Relaxed structures from a DFT study of N on Si's site next to Sb on Si's site in Si (Fd-3m)

They can include metastable forms and reference structures, such as a clean host or a free molecule. Learned potentials proposed many of the starting structures, and made any amorphous part.

A periodic cell (NSbSi254), relaxed in HSE06:
256
Lattice="-10.8781 10.8781 10.8781 10.8781 -10.8781 10.8781 10.8781 10.8781 -10.8781" pbc="T T T"
Si 9.516 9.514 -9.516
Si 8.159 10.876 -8.154
Si 14.95 6.802 -6.801
Si 6.798 9.516 -6.795
Si 12.227 9.511 -6.799
Si 8.153 8.153 -5.437
Si 13.59 8.158 -5.439
Si 5.457 10.881 -5.421
Si 6.793 6.787 -4.088
Si 12.23 6.796 -4.079
Si 4.083 9.521 -4.077
Si 9.516 9.515 -4.076
Si 4.083 14.961 -4.077
Si 6.829 12.235 -4.046
Si 13.594 5.406 -2.752
Si 2.717 5.442 -2.717
Si 8.154 5.435 -2.723
Si 5.442 8.155 -2.723
Si 10.873 8.163 -2.715
Si 2.722 10.883 -2.72
Si 8.208 10.879 -2.668
Si 5.444 13.599 -2.714
Si 14.95 1.357 -1.357
Si 6.793 4.07 -1.371
Si 12.23 4.08 -1.362
Si 17.684 4.061 -1.367
Si 14.99 6.739 -1.42
Si 4.082 6.8 -1.359
Si 9.514 6.797 -1.361
Si 1.362 9.525 -1.357
Si 6.804 9.517 -1.358
Si 4.081 12.241 -1.359
Si 20.391 1.354 -1.347
Si 1.365 4.085 -1.347
Si 12.241 9.511 -1.346
Si 13.588 8.046 -0.112
Si 5.439 -0.001 -0.001
Si 16.317 -0.001 0
Si 2.725 2.717 0.004
Si 8.153 2.721 -0.005
Si 13.59 2.72 -0.001
Si 19.037 2.711 0.009
Si 0.008 5.438 0.009
Si 5.442 5.435 -0.003
Si 10.873 5.444 0.004
Si 16.328 5.411 -0.011
Si 2.72 8.158 0
Si 8.16 8.159 0.001
Si 0 10.885 -0.001
Si 5.44 10.877 0
Si 2.716 13.616 -0.018
Si 0.002 21.75 0.004
Si 9.516 -1.357 1.356
Si 1.37 1.349 1.361
Si 6.798 1.363 1.358
Si 12.227 1.359 1.353
Si 17.674 1.357 1.367
Si -1.337 4.056 1.362
Si 4.083 4.081 1.362
Si 9.516 4.083 1.356
Si 14.956 4.076 1.36
Si 1.362 6.802 1.367
Si 6.804 6.8 1.359
Si 12.241 6.812 1.353
Si -1.356 9.519 1.36
Si 4.08 9.516 1.358
Si 9.517 9.521 1.363
Si 1.36 12.248 1.352
Si 6.801 12.235 1.361
Si 4.077 14.959 1.356
Si 1.356 17.678 1.358
Si 5.439 -2.72 2.719
Si 16.317 -2.721 2.719
Si 2.725 -0.006 2.724
Si 8.159 0.005 2.717
Si 13.603 0.004 2.714
Si 0.015 2.704 2.725
Si 5.457 2.738 2.723
Si 10.879 2.727 2.717
Si 16.318 2.72 2.727
Si -2.687 5.406 2.723
Si 2.722 5.438 2.724
Si 8.208 5.49 2.721
Si 13.604 5.452 2.713
Si 0 8.158 2.727
Si 5.44 8.158 2.719
Si 10.999 8.306 2.71
Si 2.715 10.872 2.714
Si 8.161 10.887 2.728
Si -0.007 13.596 2.717
Si 5.435 13.595 2.713
Si 2.714 16.316 2.717
Si -0.019 19.018 2.723
Si 9.513 -4.067 4.074
Si 6.796 -1.353 4.077
Si 12.248 -1.359 4.069
Si -1.358 1.357 4.086
Si 4.086 1.37 4.079
Si 9.52 1.366 4.077
Si 14.964 1.359 4.09
Si -4.077 4.08 4.087
Si 1.362 4.077 4.086
Si 6.829 4.112 4.076
Si 12.245 4.09 4.072
Si -1.36 6.796 4.087
Si 4.081 6.799 4.083
Si 9.604 6.885 4.061
Si 1.36 9.511 4.09
Si 6.801 9.519 4.077
Si -1.371 12.231 4.072
Si 4.078 12.228 4.069
Si 9.484 12.267 4.108
Si 1.353 14.955 4.077
Si 6.786 14.963 4.074
Si -1.393 17.646 4.076
Si 8.159 -2.711 5.431
Si 13.604 -2.716 5.437
Si 0.001 -0.003 5.446
Si 5.44 0.007 5.439
Si 10.893 0.005 5.423
Si 2.722 2.718 5.446
Si 8.165 2.732 5.438
Si 13.6 2.727 5.438
Si -5.444 5.444 5.444
Si 5.444 5.444 5.441
Si 10.893 5.468 5.423
Si -2.725 8.163 5.444
Si 8.175 8.168 5.43
Si -0.007 10.875 5.438
Si 5.435 10.872 5.437
Si -2.748 13.582 5.423
Si 2.714 13.582 5.423
Si -0.013 16.31 5.438
Si 5.43 16.316 5.431
Si 10.86 -5.409 5.457
Si -2.713 2.718 5.452
Si 0.001 5.432 5.452
Si 2.716 8.14 5.457
Si 8.128 13.615 5.457
Si 12.256 6.885 6.713
Si -4.166 12.219 6.713
Si 9.511 -6.792 6.806
Si 14.95 -6.798 6.8
Si 6.806 -4.087 6.78
Si 12.243 -4.067 6.804
Si 4.078 -1.359 6.795
Si 9.541 -1.358 6.776
Si 1.367 1.353 6.81
Si 6.801 1.367 6.799
Si 12.24 1.366 6.797
Si -1.349 4.068 6.819
Si 4.083 4.081 6.802
Si 9.529 4.1 6.788
Si -4.078 6.797 6.803
Si 1.363 6.768 6.832
Si 6.81 6.804 6.79
Si -1.363 9.515 6.801
Si 4.077 9.514 6.801
Si 9.517 9.526 6.8
Si 1.353 12.235 6.797
Si 6.786 12.232 6.804
Si -1.38 14.946 6.788
Si 4.077 14.934 6.776
Si 5.45 -2.731 8.131
Si 8.191 0.003 8.126
Si 13.596 5.49 8.109
Si 10.887 8.168 8.142
Si -2.771 10.879 8.109
Si -5.449 13.588 8.142
Si 10.86 -8.141 8.189
Si 8.156 -5.436 8.161
Si 10.886 -2.711 8.158
Si 2.726 -0.007 8.172
Si 0.015 2.704 8.187
Si 5.434 2.724 8.163
Si 10.879 2.732 8.152
Si -2.716 5.435 8.163
Si 2.718 5.39 8.21
Si 8.162 5.443 8.155
Si -5.44 8.159 8.157
Si -0.002 8.153 8.164
Si 5.442 8.155 8.155
Si 2.714 10.876 8.158
Si 8.156 10.88 8.161
Si -0.013 13.596 8.152
Si 5.43 13.589 8.158
Si 9.537 -4.087 9.511
Si 6.858 -1.393 9.459
Si 4.086 1.356 9.532
Si 9.518 1.367 9.516
Si -4.068 4.07 9.524
Si 6.8 4.083 9.517
Si 12.241 4.112 9.488
Si -6.798 6.8 9.513
Si -1.351 6.787 9.524
Si 4.08 6.793 9.52
Si 9.527 6.804 9.507
Si -9.516 9.519 9.516
Si -4.081 9.517 9.513
Si 1.356 9.516 9.519
Si 6.798 9.515 9.519
Si -6.8 12.235 9.516
Si -1.393 12.235 9.488
Si -1.274 1.341 9.605
Si 1.378 3.993 9.605
Si 5.551 0.01 10.766
Si 8.186 -2.731 10.867
Si -2.703 2.71 10.888
Si 8.153 2.724 10.883
Si -5.436 5.435 10.875
Si 0.009 5.422 10.888
Si 5.438 5.437 10.879
Si 10.876 5.444 10.873
Si -8.158 8.158 10.877
Si -2.716 8.155 10.875
Si 2.72 8.157 10.878
Si 8.162 8.155 10.875
Si -0.019 10.881 10.86
Si 0.121 -0.01 11.026
Si 2.729 2.598 11.026
Si 6.858 -4.139 12.205
Si 6.785 1.356 12.231
Si -1.361 4.08 12.246
Si 4.076 4.08 12.241
Si 9.515 4.081 12.234
Si -4.081 6.8 12.235
Si 1.362 6.796 12.239
Si 6.797 6.793 12.237
Si -6.797 9.516 12.237
Si 4.081 9.517 12.236
Sb 4.004 -1.285 12.313
Si 1.467 1.252 12.616
Si 5.551 -2.832 13.607
Si 8.145 -0.007 13.591
Si 5.291 2.598 13.588
Si -0.024 2.743 13.644
Si -2.722 5.442 13.6
Si 2.711 5.436 13.606
Si 8.107 5.39 13.599
Si 0.002 8.162 13.591
N 2.238 0.481 14.079
Si 1.467 -0.982 14.85
Si 3.701 1.252 14.85
Si 6.712 3.993 14.939
Si 4.086 -4.066 14.954
Si 6.785 -1.367 14.954
Si 1.33 4.113 14.986
Si 4.078 6.796 14.955
Si 2.729 -2.572 16.196
Si 5.291 -0.01 16.196
Si -0.024 0.046 16.341
Si 2.673 2.743 16.341
Si 5.429 5.422 16.308
Si 4.076 -1.357 17.678
Si 1.33 1.389 17.711
Si 2.711 0.009 19.034

A periodic cell (NSbSi254), relaxed in DD-r2SCAN (8.5% exact exchange):
256
Lattice="-10.8755 10.8755 10.8755 10.8755 -10.8755 10.8755 10.8755 10.8755 -10.8755" pbc="T T T"
Si 10.876 10.87 -10.87
Si 9.512 9.513 -9.512
Si 8.155 10.874 -8.151
Si 14.945 6.801 -6.799
Si 6.794 9.515 -6.793
Si 12.223 9.51 -6.796
Si 8.149 8.152 -5.435
Si 13.585 8.156 -5.437
Si 5.453 10.879 -5.419
Si 10.875 10.873 -5.43
Si 6.79 6.786 -4.086
Si 12.225 6.795 -4.077
Si 4.08 9.519 -4.075
Si 9.512 9.513 -4.074
Si 4.08 14.958 -4.075
Si 6.825 12.233 -4.045
Si 13.589 5.405 -2.751
Si 2.715 5.441 -2.715
Si 8.15 5.435 -2.721
Si 5.439 8.154 -2.721
Si 10.868 8.161 -2.714
Si 2.719 10.881 -2.718
Si 8.203 10.877 -2.667
Si 5.441 13.597 -2.712
Si 14.945 1.358 -1.355
Si 6.79 4.071 -1.37
Si 12.225 4.079 -1.361
Si 17.678 4.061 -1.365
Si 14.983 6.738 -1.418
Si 4.079 6.799 -1.357
Si 9.51 6.797 -1.36
Si 1.36 9.524 -1.355
Si 6.8 9.515 -1.357
Si 4.078 12.239 -1.357
Si 20.384 1.355 -1.346
Si 1.362 4.084 -1.346
Si 12.235 9.51 -1.346
Si 13.58 8.044 -0.112
Si 5.436 0 0
Si 16.311 0 0.001
Si 2.723 2.717 0.005
Si 8.149 2.721 -0.004
Si 13.585 2.72 0
Si 19.03 2.711 0.01
Si 0.006 5.438 0.01
Si 5.439 5.435 -0.002
Si 10.868 5.443 0.005
Si 16.322 5.411 -0.01
Si 2.717 8.157 0.001
Si 8.156 8.159 0.002
Si -0.002 10.883 0
Si 5.437 10.876 0.001
Si 2.714 13.613 -0.017
Si 4.078 -1.361 1.359
Si 9.512 -1.356 1.357
Si 14.954 -1.36 1.359
Si 1.367 1.35 1.362
Si 6.794 1.364 1.359
Si 12.223 1.36 1.354
Si 17.667 1.358 1.368
Si -1.338 4.056 1.363
Si 4.08 4.081 1.363
Si 9.512 4.082 1.357
Si 14.951 4.076 1.361
Si 1.359 6.801 1.368
Si 6.8 6.8 1.359
Si 12.235 6.81 1.354
Si -1.358 9.517 1.361
Si 4.077 9.515 1.359
Si 9.513 9.52 1.364
Si 1.357 12.246 1.354
Si 6.797 12.233 1.362
Si 4.074 14.957 1.357
Si 1.354 17.674 1.359
Si 5.436 -2.718 2.72
Si 10.876 -2.714 2.714
Si 16.311 -2.719 2.72
Si 2.722 -0.005 2.724
Si 8.155 0.006 2.718
Si 13.598 0.005 2.714
Si 0.013 2.704 2.726
Si 5.453 2.738 2.723
Si 10.875 2.727 2.717
Si 16.312 2.72 2.727
Si -2.688 5.405 2.724
Si 2.719 5.438 2.725
Si 8.203 5.489 2.721
Si 13.599 5.451 2.714
Si -0.002 8.157 2.727
Si 5.437 8.157 2.72
Si 10.993 8.303 2.712
Si 2.713 10.871 2.714
Si 8.157 10.885 2.729
Si -0.009 13.594 2.717
Si 5.432 13.593 2.714
Si 2.712 16.313 2.718
Si -0.02 19.015 2.723
Si 9.508 -4.065 4.074
Si 6.792 -1.352 4.077
Si 12.243 -1.357 4.07
Si -1.359 1.358 4.086
Si 4.083 1.37 4.079
Si 9.516 1.366 4.077
Si 14.959 1.36 4.09
Si -4.078 4.079 4.087
Si 1.36 4.077 4.086
Si 6.825 4.111 4.077
Si 12.24 4.09 4.073
Si -1.362 6.795 4.087
Si 4.078 6.799 4.083
Si 9.598 6.883 4.062
Si 1.358 9.51 4.09
Si 6.797 9.518 4.077
Si -1.372 12.229 4.073
Si 4.075 12.226 4.07
Si 9.48 12.265 4.108
Si 1.351 14.952 4.077
Si 6.783 14.96 4.074
Si -1.394 17.643 4.077
Si 8.155 -2.71 5.431
Si 13.598 -2.714 5.437
Si 5.437 0.008 5.439
Si 10.889 0.006 5.423
Si 2.72 2.718 5.446
Si 8.161 2.733 5.438
Si 13.595 2.727 5.438
Si -5.444 5.443 5.445
Si 5.441 5.444 5.44
Si 10.889 5.467 5.424
Si -2.725 8.161 5.445
Si 8.171 8.167 5.43
Si -0.009 10.873 5.438
Si 5.432 10.87 5.437
Si -2.749 13.58 5.424
Si 2.711 13.58 5.423
Si -0.015 16.307 5.438
Si 5.427 16.313 5.43
Si 10.856 -5.407 5.456
Si -2.714 2.718 5.452
Si -0.001 5.432 5.452
Si 2.714 8.14 5.457
Si 8.124 13.613 5.456
Si 12.251 6.883 6.714
Si -4.166 12.218 6.714
Si 9.506 -6.789 6.806
Si 14.944 -6.795 6.8
Si 6.802 -4.085 6.78
Si 12.238 -4.065 6.804
Si 4.076 -1.358 6.794
Si 9.537 -1.357 6.775
Si 1.364 1.353 6.809
Si 6.798 1.368 6.798
Si 12.235 1.366 6.796
Si -1.351 4.068 6.818
Si 4.08 4.081 6.802
Si 9.525 4.099 6.787
Si -4.079 6.796 6.803
Si 1.36 6.768 6.831
Si 6.806 6.803 6.79
Si -1.365 9.513 6.801
Si 4.074 9.513 6.801
Si 9.512 9.525 6.8
Si 1.351 12.233 6.796
Si 6.783 12.231 6.804
Si -1.382 14.944 6.788
Si 4.074 14.931 6.775
Si 5.446 -2.729 8.13
Si 8.188 0.004 8.124
Si 13.591 5.489 8.11
Si 10.882 8.167 8.142
Si -2.771 10.877 8.11
Si -5.45 13.586 8.142
Si 10.856 -8.138 8.188
Si 8.152 -5.434 8.161
Si 10.882 -2.709 8.157
Si 2.724 -0.006 8.17
Si 0.013 2.704 8.186
Si 5.432 2.725 8.162
Si 10.874 2.732 8.151
Si -2.717 5.435 8.162
Si 2.716 5.39 8.208
Si 8.158 5.443 8.154
Si -5.441 8.159 8.156
Si -0.003 8.152 8.163
Si 5.438 8.154 8.155
Si 2.712 10.874 8.157
Si 8.151 10.878 8.161
Si -0.015 13.594 8.151
Si 5.427 13.587 8.157
Si 9.532 -4.085 9.51
Si 6.855 -1.391 9.457
Si 4.083 1.358 9.53
Si 9.514 1.367 9.515
Si -4.069 4.07 9.523
Si 6.797 4.083 9.516
Si 12.236 4.111 9.487
Si -6.798 6.799 9.512
Si -1.353 6.786 9.523
Si 4.077 6.793 9.519
Si 9.522 6.803 9.506
Si -9.516 9.518 9.515
Si -4.082 9.516 9.512
Si 1.354 9.515 9.518
Si 6.794 9.514 9.519
Si -6.8 12.234 9.515
Si -1.394 12.233 9.487
Si -1.277 1.342 9.602
Si 1.375 3.994 9.602
Si 5.55 0.013 10.763
Si 8.182 -2.729 10.866
Si -2.705 2.711 10.886
Si 8.15 2.725 10.881
Si -5.437 5.435 10.873
Si 0.007 5.422 10.886
Si 5.434 5.436 10.878
Si 10.872 5.444 10.872
Si -8.158 8.157 10.876
Si -2.718 8.154 10.873
Si 2.717 8.156 10.876
Si 8.158 8.154 10.874
Si -0.02 10.879 10.859
Si 0.118 -0.008 11.023
Si 2.725 2.6 11.023
Si 6.855 -4.138 12.204
Si 6.783 1.358 12.229
Si -1.363 4.081 12.244
Si 4.073 4.079 12.239
Si 9.511 4.081 12.233
Si -4.082 6.799 12.233
Si 1.359 6.796 12.237
Si 6.793 6.793 12.235
Sb 4.008 -1.29 12.305
Si 1.463 1.255 12.613
Si 5.55 -2.832 13.608
Si 8.142 -0.006 13.589
Si 5.289 2.6 13.587
Si -0.026 2.744 13.642
Si -2.724 5.441 13.597
Si 2.708 5.436 13.604
Si 8.104 5.39 13.596
N 2.235 0.483 14.077
Si 1.463 -0.982 14.85
Si 3.699 1.255 14.85
Si 6.71 3.994 14.937
Si 4.083 -4.065 14.953
Si 6.783 -1.366 14.953
Si 1.328 4.113 14.984
Si 4.075 6.796 14.953
Si 2.725 -2.572 16.195
Si 5.29 -0.008 16.195
Si -0.026 0.047 16.339
Si 2.67 2.744 16.339
Si 5.426 5.422 16.306
Si 4.073 -1.356 17.675
Si 1.328 1.389 17.708
Si 2.708 0.009 19.031

A periodic cell (NSbSi254), relaxed in r2SCAN:
256
Lattice="-10.8885 10.8885 10.8885 10.8885 -10.8885 10.8885 10.8885 10.8885 -10.8885" pbc="T T T"
Si 10.889 10.883 -10.883
Si 9.523 9.524 -9.524
Si 8.165 10.887 -8.16
Si 14.963 6.809 -6.807
Si 6.802 9.526 -6.801
Si 12.237 9.521 -6.804
Si 8.159 8.162 -5.442
Si 13.602 8.166 -5.443
Si 5.46 10.892 -5.425
Si 10.888 10.886 -5.436
Si 6.798 6.795 -4.09
Si 12.24 6.803 -4.082
Si 4.085 9.53 -4.08
Si 9.523 9.525 -4.079
Si 4.085 14.975 -4.08
Si 6.833 12.247 -4.05
Si 13.605 5.412 -2.754
Si 2.718 5.448 -2.718
Si 8.16 5.441 -2.725
Si 5.445 8.164 -2.724
Si 10.881 8.171 -2.717
Si 2.722 10.894 -2.721
Si 8.212 10.89 -2.671
Si 5.447 13.613 -2.716
Si 14.963 1.36 -1.357
Si 6.798 4.075 -1.371
Si 12.24 4.084 -1.363
Si 17.699 4.066 -1.367
Si 15.001 6.747 -1.419
Si 4.083 6.807 -1.358
Si 9.521 6.805 -1.361
Si 1.361 9.535 -1.357
Si 6.808 9.527 -1.358
Si 4.083 12.253 -1.359
Si 20.408 1.356 -1.347
Si 1.364 4.089 -1.347
Si 12.249 9.521 -1.348
Si 13.594 8.053 -0.113
Si 5.443 0 0
Si 16.33 0 0.001
Si 2.726 2.721 0.005
Si 8.159 2.724 -0.004
Si 13.602 2.723 0
Si 19.053 2.714 0.01
Si 0.006 5.444 0.01
Si 5.446 5.442 -0.002
Si 10.881 5.449 0.005
Si 16.341 5.418 -0.01
Si 2.72 8.167 0.001
Si 8.166 8.168 0.003
Si -0.002 10.896 0
Si 5.443 10.889 0.001
Si 2.717 13.629 -0.016
Si 4.083 -1.362 1.361
Si 9.523 -1.358 1.358
Si 14.972 -1.361 1.36
Si 1.369 1.352 1.363
Si 6.802 1.365 1.361
Si 12.238 1.362 1.355
Si 17.689 1.36 1.369
Si -1.34 4.061 1.364
Si 4.085 4.086 1.365
Si 9.523 4.087 1.359
Si 14.969 4.081 1.363
Si 1.361 6.809 1.369
Si 6.809 6.808 1.361
Si 12.249 6.818 1.356
Si -1.36 9.529 1.363
Si 4.082 9.526 1.36
Si 9.525 9.531 1.365
Si 6.805 12.248 1.363
Si 1.359 12.26 1.355
Si 4.079 14.975 1.358
Si 1.356 17.695 1.361
Si 5.442 -2.721 2.723
Si 10.889 -2.717 2.717
Si 16.331 -2.723 2.723
Si 2.726 -0.005 2.727
Si 8.165 0.006 2.721
Si 13.614 0.004 2.718
Si 0.013 2.707 2.729
Si 5.46 2.741 2.726
Si 10.888 2.73 2.721
Si 16.331 2.723 2.73
Si -2.691 5.412 2.727
Si 2.722 5.444 2.728
Si 8.212 5.495 2.724
Si 13.615 5.458 2.717
Si -0.002 8.166 2.73
Si 5.443 8.167 2.723
Si 11.006 8.312 2.715
Si 2.716 10.884 2.718
Si 8.167 10.898 2.732
Si -0.009 13.61 2.721
Si 5.438 13.609 2.717
Si 2.715 16.333 2.721
Si -0.02 19.038 2.726
Si 9.52 -4.07 4.079
Si 6.8 -1.353 4.082
Si 12.258 -1.359 4.074
Si -1.361 1.359 4.09
Si 4.088 1.372 4.084
Si 9.528 1.368 4.082
Si 14.977 1.362 4.094
Si -4.082 4.084 4.092
Si 1.361 4.081 4.09
Si 6.833 4.116 4.081
Si 12.254 4.094 4.078
Si -1.363 6.803 4.092
Si 4.083 6.807 4.088
Si 9.609 6.891 4.067
Si 1.359 9.521 4.094
Si 6.805 9.529 4.082
Si -1.374 12.243 4.078
Si 4.08 12.24 4.074
Si 9.491 12.279 4.113
Si 1.353 14.97 4.082
Si 6.791 14.978 4.079
Si -1.396 17.665 4.082
Si 8.165 -2.713 5.437
Si 13.614 -2.718 5.443
Si 5.443 0.008 5.445
Si 10.902 0.006 5.43
Si 8.171 2.736 5.444
Si 13.611 2.73 5.444
Si 5.447 5.45 5.447
Si 10.902 5.473 5.43
Si 8.18 8.177 5.437
Si -0.009 10.886 5.444
Si 5.438 10.883 5.443
Si -2.752 13.596 5.43
Si 2.715 13.596 5.43
Si -0.015 16.327 5.444
Si 5.433 16.333 5.437
Si 10.869 -5.413 5.463
Si -2.718 2.721 5.458
Si 2.723 2.722 5.452
Si -5.45 5.449 5.451
Si -0.001 5.438 5.458
Si 2.717 8.149 5.463
Si -2.728 8.171 5.451
Si 8.134 13.629 5.463
Si 12.265 6.891 6.722
Si -4.17 12.232 6.722
Si 9.518 -6.797 6.814
Si 14.962 -6.803 6.808
Si 6.81 -4.09 6.788
Si 12.252 -4.07 6.812
Si 4.08 -1.36 6.803
Si 9.548 -1.358 6.783
Si 1.366 1.355 6.817
Si 6.806 1.369 6.806
Si 12.25 1.368 6.804
Si -1.352 4.073 6.826
Si 4.085 4.086 6.809
Si 9.536 4.104 6.796
Si -4.084 6.805 6.811
Si 1.362 6.776 6.839
Si 6.815 6.811 6.798
Si -1.366 9.525 6.809
Si 4.079 9.524 6.809
Si 9.524 9.536 6.808
Si 1.353 12.248 6.804
Si 6.791 12.245 6.812
Si 4.079 14.949 6.783
Si -1.383 14.962 6.796
Si 5.453 -2.732 8.14
Si 8.197 0.004 8.134
Si 13.608 5.495 8.12
Si -2.774 10.89 8.12
Si 10.868 -8.148 8.198
Si 8.161 -5.441 8.17
Si 10.895 -2.713 8.167
Si 2.727 -0.006 8.18
Si 0.013 2.708 8.196
Si 5.438 2.729 8.171
Si 10.887 2.736 8.161
Si -2.72 5.441 8.172
Si 2.719 5.397 8.218
Si 8.168 5.45 8.164
Si -5.448 8.168 8.166
Si -0.003 8.162 8.173
Si 5.445 8.164 8.165
Si 10.895 8.177 8.151
Si 2.715 10.887 8.167
Si 8.161 10.891 8.17
Si -5.456 13.602 8.151
Si -0.015 13.61 8.161
Si 5.433 13.603 8.167
Si 9.543 -4.089 9.521
Si 6.863 -1.392 9.469
Si 4.088 1.36 9.54
Si 9.525 1.369 9.526
Si -4.074 4.075 9.534
Si 6.805 4.088 9.527
Si 12.25 4.116 9.499
Si -6.806 6.807 9.523
Si -1.354 6.795 9.534
Si 4.082 6.801 9.53
Si 9.534 6.811 9.517
Si -9.527 9.529 9.526
Si -4.087 9.527 9.523
Si 1.356 9.526 9.53
Si 6.802 9.526 9.53
Si -6.808 12.248 9.526
Si -1.395 12.247 9.499
Si -1.279 1.344 9.613
Si 1.377 4 9.613
Si 5.557 0.015 10.775
Si 8.192 -2.732 10.879
Si -2.708 2.714 10.899
Si 8.16 2.728 10.894
Si -5.443 5.442 10.886
Si 0.007 5.429 10.899
Si 5.441 5.443 10.891
Si 10.885 5.45 10.885
Si -8.168 8.166 10.889
Si -2.721 8.164 10.886
Si 2.721 8.166 10.889
Si 8.167 8.164 10.887
Si -0.02 10.892 10.872
Si 0.117 -0.007 11.035
Si 2.728 2.603 11.035
Si 6.863 -4.142 12.219
Si 6.791 1.36 12.244
Si 9.522 4.086 12.247
Si -4.087 6.807 12.248
Si 6.802 6.801 12.249
Sb 4.009 -1.288 12.323
Si -1.365 4.086 12.258
Si 4.078 4.084 12.254
Si 1.361 6.804 12.252
Si 1.463 1.258 12.626
Si 5.557 -2.836 13.626
Si 8.152 -0.006 13.605
Si 5.297 2.603 13.604
Si -2.727 5.448 13.614
Si 2.712 5.442 13.62
Si 8.114 5.397 13.612
Si -0.027 2.747 13.658
N 2.237 0.484 14.095
Si 1.463 -0.985 14.869
Si 3.705 1.257 14.869
Si 4.088 -4.07 14.971
Si 6.792 -1.367 14.971
Si 6.718 4 14.955
Si 1.33 4.118 15.002
Si 4.08 6.804 14.971
Si 2.728 -2.576 16.215
Si 5.297 -0.008 16.215
Si 5.433 5.429 16.325
Si -0.026 0.048 16.358
Si 2.673 2.747 16.358
Si 4.078 -1.357 17.695
Si 1.33 1.391 17.73
Si 2.712 0.009 19.054
